{"compound": "ZnFe₂Si", "space_group": "#123", "method": "MS-B86bl", "net magnetization [μB per atom]": 0.3}